First-principles data

Q: What does r²SCAN+rVV10 give for one HF molecule in amorphous-phase GeO₂ (transition state with closest guest–host pair H···O at 2.35 Å, in one cell's bottleneck centred 3.02 Å from the nearest atom of the glass without the guest) (remark: a learned potential made the glass; a lower path may be missing)?
A: The total Bader charge of the molecule is -0.01 e, the bond distance within the molecule is 0.936 Å, the greatest distance moved by any atom of the glass is 0.17 Å and the deformation energy of the glass is 0.07 eV.